Simulation summary

Task: estimate the r2SCAN result for Ca₁₅CrS₁₆ (space group I4/mmm) (species: O2).
Answer: energy liberated on incorporation of O₂ 5.72 eV per molecule and O₂ mass uptake (step 1) 2.2 %